Calculated properties

Q: What does r²SCAN give for CdZn3Se4 (P-43m)?
A: The calculated density is 5.36 g/cm^3, the ΔE vs. competing phases is 14 meV per atom and the cohesion energy is 2.76 eV atom⁻¹.

Task: estimate the r2SCAN+rVV10 result for RbAuI₃ (C2/m).
Answer: calculated density 5.54 g/cm^3, ΔE vs. competing phases -10 meV per atom and cohesion energy 2.55 eV atom⁻¹

Task: estimate the r²SCAN result for Y₂Cr₂O₇ pyrochlore.
Answer: calculated density 5.34 g/cm^3, cohesion energy 6.16 eV atom⁻¹ and density of states at the Fermi level 0.329 per eV per atom

Q: What does r²SCAN give for BaYCuS₃ (Cmcm)?
A: The calculated density is 4.61 g/cm^3, the ΔE vs. competing phases is -59 meV per atom and the cohesion energy is 5.14 eV atom⁻¹.

Task: estimate the r²SCAN result for Pd₈In₂S (P4/mmm).
Answer: calculated density 10.62 g/cm^3, ΔE vs. competing phases 5 meV per atom, cohesion energy 4.14 eV atom⁻¹ and density of states at the Fermi level 0.31 per eV per atom

Task: estimate the r²SCAN result for Sc₅Ga₂Sb (Cmcm).
Answer: calculated density 4.66 g/cm^3, ΔE vs. competing phases -17 meV per atom, cohesion energy 4.30 eV atom⁻¹ and density of states at the Fermi level 0.48 per eV per atom

Task: estimate the r2SCAN+U result for Cs2CoSiO4 (Cmc21).
Answer: calculated density 4.66 g/cm^3 and ΔE vs. competing phases -28 meV per atom

Q: What does r²SCAN give for wurtzite ZnO (P63mc)?
A: The calculated density is 5.72 g/cm^3 and the cohesion energy is 3.79 eV atom⁻¹.
Experiment gives ZnO (P63mc) a density of 5.7 g/cm³ (hexagonal, 293 K) and a cohesive energy of 728.18 kJ/mol (standard enthalpy of atomisation at 298 K).

Task: estimate the r²SCAN result for Sc₃AlTiGe₃O₁₄ (R-3m) (no spin).
Answer: calculated density 4.98 g/cm^3 and cohesion energy 6.06 eV atom⁻¹

Task: estimate the r2SCAN+rVV10 result for Ti₂CN (R-3m).
Answer: calculated density 5.19 g/cm^3, ΔE vs. competing phases 8 meV per atom, cohesion energy 7.14 eV atom⁻¹ and density of states at the Fermi level 0.33 per eV per atom

Q: What does r²SCAN give for CaCuSi₃ (Cmmm)?
A: The calculated density is 3.62 g/cm^3, the ΔE vs. competing phases is 89 meV per atom, the cohesion energy is 4.28 eV atom⁻¹ and the density of states at the Fermi level is 0.26 per eV per atom.

Task: estimate the r²SCAN result for Ba8Sr8Ca8Mo8O47S (Imm2).
Answer: calculated density 5.19 g/cm^3, ΔE vs. competing phases 55 meV per atom and cohesion energy 5.72 eV atom⁻¹

Q: What does MS2 give for Sc₁₇Ru₉Hg₉ (P4mm)?
A: The calculated density is 8.72 g/cm^3 and the density of states at the Fermi level is 0.56 per eV per atom.

Q: What does r²SCAN give for Ti₄SiN₂ (Cmcm)?
A: The calculated density is 4.86 g/cm^3, the ΔE vs. competing phases is 49 meV per atom, the cohesion energy is 6.14 eV atom⁻¹ and the density of states at the Fermi level is 0.51 per eV per atom.

Task: estimate the r²SCAN result for epsilon-VO(PO₄) (Cc).
Answer: calculated density 3.29 g/cm^3, ΔE vs. competing phases -72 meV per atom and cohesion energy 5.59 eV atom⁻¹

Task: estimate the r²SCAN result for Li4Sr3P4 (Immm).
Answer: calculated density 3.13 g/cm^3, ΔE vs. competing phases -12 meV per atom and cohesion energy 3.38 eV atom⁻¹

Q: What does r2SCAN+rVV10 give for Sr₃CaHf₄O₁₂ (Pm)?
A: The calculated density is 7.54 g/cm^3, the ΔE vs. competing phases is 8 meV per atom and the cohesion energy is 7.16 eV atom⁻¹.

Q: What does r²SCAN give for BaThV₂O₈ (I-4m2)?
A: The calculated density is 5.28 g/cm^3, the ΔE vs. competing phases is 39 meV per atom and the cohesion energy is 6.49 eV atom⁻¹.

Task: estimate the r²SCAN result for tetradymite Bi₂Te₂S (R-3m).
Answer: calculated density 7.03 g/cm^3, ΔE vs. competing phases -10 meV per atom and cohesion energy 2.73 eV atom⁻¹
Measurements on it find a density of 7.3 g/cm³ (tetradymite).

Q: What does r²SCAN give for BiInTe (Pnma)?
A: The calculated density is 6.90 g/cm^3, the ΔE vs. competing phases is -7 meV per atom and the cohesion energy is 2.64 eV atom⁻¹.

Q: What does r²SCAN give for ordered Cu₂Sn₀.₅Ge₀.₅ (P-6m2)?
A: The calculated density is 8.49 g/cm^3, the ΔE vs. competing phases is 214 meV per atom, the cohesion energy is 3.57 eV atom⁻¹ and the density of states at the Fermi level is 0.29 per eV per atom.

Q: What does r²SCAN give for Ba₃O₂Br (P2₁/m)?
A: The calculated density is 4.27 g/cm^3, the ΔE vs. competing phases is 33 meV per atom, the cohesion energy is 4.68 eV atom⁻¹ and the density of states at the Fermi level is 0.21 per eV per atom.

Task: estimate the r²SCAN result for ScInS₂ (P6₃/mmc).
Answer: calculated density 4.13 g/cm^3, ΔE vs. competing phases 42 meV per atom and cohesion energy 4.58 eV atom⁻¹

Q: What does r2SCAN+rVV10 give for Pd5Se8 (F-43m)?
A: The calculated density is 6.84 g/cm^3, the ΔE vs. competing phases is 49 meV per atom, the cohesion energy is 3.66 eV atom⁻¹ and the density of states at the Fermi level is 0.33 per eV per atom.